DFT results

r2SCAN meta-GGA predicts that a defect pair of C substituting for O and La substituting for Hf in baddeleyite-type HfO2 (charge +3, on the O site with 3 Hf at 2.04 to 2.14 Å, atom: O with 2 Hf at 1.96 to 2.11 Å and 1 La at 2.39 Å, 2.4 Å from the defect) has a QTAIM atomic charge of O in the ground state of -1.28 e and a change in O Bader charge relative to the perfect crystal of 0.01 e.

r2SCAN meta-GGA predicts that a defect pair of C substituting for O and Cl substituting for O in monoclinic ZrO2 (O site (3 × Zr, 2.05–2.16 Å), q = +3) has a q_Bader(O) for one atom 2.9 Å from the defect center (higher of 2 distinct values at this distance) of -1.23 e, a QTAIM charge of a single Zr atom 3.4 Å away from the defect centre of 2.64 e, a QTAIM charge of a single Zr atom 3.8 Å away from the defect centre of 2.62 e, a QTAIM charge of a single O atom 3.9 Å away from the defect centre of -1.34 e, a QTAIM charge of a single O atom 4.0 Å away from the defect centre of -1.35 e and a QTAIM charge of a single O atom 4.1 Å away from the defect centre of -1.29 e.